r²SCAN+SOC gives Ag substituting for Ti in Zr3Ti3NiSb2 in P31m (1 in 9) (remark: doubtful: it includes the strain energy of another functional's geometry) a substitution energy of 0.74 eV. r²SCAN gives a Mg-for-Zn substitution (MgZn) (site 1 of 2) in Zn3Hg3Cd2S8 in P-4, No. 81 (site fraction 1/6) a substitution energy of -1.32 eV. PET-OMat-S (machine-learned potential) gives an Ag-for-Mn substitution (AgMn) (next to 12 Ni) in Ni5CoMn2 in P4/mmm, No. 123 (site fraction 1/8) a substitution energy of 1.46 eV. AM05 predicts that a Ga-for-Si substitution (GaSi) in Pd2Si in Fm-3m, No. 225 (site fraction 1/8) (remark: doubtful: it includes the strain energy of another functional's geometry) has a substitution energy of 0.31 eV. r²SCAN gives a Si-for-P substitution (SiP) in CuAg2PS4 in I-4, No. 82 (site fraction 1/4) a substitution energy of -0.96 eV. PBEsol gives a Si-for-C substitution (SiC) (6-fold site) in Al8C3N4 in R-3m, No. 166 (site fraction 1/9) a substitution energy of 2.74 eV. TM gives a S-for-O substitution (SO) in Al2CO in I-42d, No. 122 (site fraction 1/8) a substitution energy of 4.12 eV. HSE06+D3(BJ) predicts that an As-for-Te substitution (AsTe) (site 2 of 3) in Hf2STe3 in Pm, No. 6 (site fraction 1/12) has a substitution energy of 1.16 eV. PBEsol gives Bi substituting for Hf in HfTe5 in Cmcm (1 in 6) (remark: doubtful: it includes the strain energy of another functional's geometry) a substitution energy of 3.69 eV. r²SCAN+SOC predicts that Zr substituting for Ti (8-fold site) in Ti5NiSb3 in P63/mcm (1 in 20) (remark: doubtful: it includes the strain energy of another functional's geometry) has a substitution energy of 0.00 eV. PBEsol predicts that a Mo-for-Ti substitution (MoTi) (11-fold site) in Ti2As in P31m, No. 157 (site fraction 1/18) has a substitution energy of 1.37 eV. PET-MAD-S 1.6+D3(BJ) (machine-learned potential) gives a P-for-S substitution (PS) in TiHfS2Se2 in C2/m, No. 12 (site fraction 1/12) a substitution energy of 2.38 eV.